{"formula": "amorphous SiO2 with 4.1×10¹⁴ OH/cm²", "case": "reaction [C2H2N3]* + HfCp(NMe2)3 → NMe2* + [C2H2N3]Hf(C5H5)(NMe2)2 (HfCp(NMe2)3 = (cyclopentadienyl)tris(dimethylamido)hafnium) at a full inhibitor layer of 1,2,4-triazole (bound by triazole + OH* → C2H2N3* + H2O; 3.4 per nm²), surface cell area 1.45 nm², p = 10 Pa", "xc": "transition-state theory on ωB97M-V//r²SCAN+rVV10", "remark": "not checked against measurements; a higher saddle may lie on the way; an unconfirmed saddle; one patch of a glass that a learned potential made; the by-product is still bonded; the separated products may be too high; the slab has a lower form; with estimated vibrations", "log10 of the net turnover frequency in s⁻¹ at 150 °C, neglecting competing reactions": 3.5, "log10 of the net turnover frequency in s⁻¹ at 250 °C, neglecting competing reactions": 2.1, "log10 of the net turnover frequency in s⁻¹ at 350 °C, neglecting competing reactions": 1.2}
{"formula": "TiN(111), with a full layer of O in the places of the next N, and H on one O in three", "case": "reaction O-H* + MoO2Cl2 → O-MoO2Cl* + HCl at a full inhibitor layer of trimethoxy(propyl)silane (bound by Si(nPr)(OMe)3 + H* → SiC5H13O2* + CH4O; 1.8 per nm²), 1.62 nm² cell, gas at 10 Pa", "xc": "transition-state theory on rev-vdW-DF2//r²SCAN+rVV10", "remark": "not checked against measurements; from a constrained structure, not a true saddle; other bonds change too; the adsorbed precursor is ionized, so this holds only at about one per cell; the products lie above the transition state; with estimated vibrations", "log10 of the net turnover frequency in s⁻¹ at 250 °C, neglecting competing reactions": -0.3, "log10 of the net turnover frequency in s⁻¹ at 400 °C, neglecting competing reactions": -0.4, "log10 of the net turnover frequency in s⁻¹ at 550 °C, neglecting competing reactions": -0.4}
{"formula": "amorphous HfO2 with 6.7×10¹⁴ OH/cm²", "case": "reaction [C2H3O2]* + Hf(MeCp)2Me(OMe) → Me* + [C2H3O2]Hf(MeCp)2(OMe)* (Hf(MeCp)2Me(OMe) = methoxo(methyl)bis(methylcyclopentadienyl)hafnium) at a full inhibitor layer of acetic acid (bound by AcOH + OH* → C2H3O2* + H2O; 6.7 per nm²), less one molecule per cell,, surface cell area 1.19 nm², p = 10 Pa", "xc": "transition-state theory on optB88-vdW//r²SCAN+rVV10", "remark": "not checked against measurements; one patch of a glass that a learned potential made; the product can fall back, so it assumes a further step that takes 1 s; with estimated vibrations", "log10 of the net turnover frequency in s⁻¹ at 150 °C, neglecting competing reactions": -21.3, "log10 of the net turnover frequency in s⁻¹ at 250 °C, neglecting competing reactions": -20.5, "log10 of the net turnover frequency in s⁻¹ at 350 °C, neglecting competing reactions": -20.0}
{"formula": "bare Ru(0001)", "case": "reaction RuCp2 → C10H9Ru* + H* (by C-H scission; RuCp2 = bis(cyclopentadienyl)ruthenium) at a full inhibitor layer of aniline (bound by aniline → C6H6N* + ½ H2; 1.9 per nm²), 1.57 nm² cell, gas at 10 Pa", "xc": "transition-state theory on optB88-vdW//r²SCAN+rVV10", "remark": "not checked against measurements; assumes that the H is carried off; with estimated vibrations", "log10 of the net turnover frequency in s⁻¹ at 150 °C, neglecting competing reactions": 4.2, "log10 of the net turnover frequency in s⁻¹ at 250 °C, neglecting competing reactions": 3.8, "log10 of the net turnover frequency in s⁻¹ at 350 °C, neglecting competing reactions": 3.3}